Q: What does PBEsol give for the strontium scandium silver fluoride Sr2ScAgF8 in I4/mmm?
A: The B0 is 83 GPa.

Task: estimate the HISS result for the copper chromium sulfide Cu2CrS4 in I-42m (P = 4 GPa).
Answer: calculated VBM–CBM gap 1.42 eV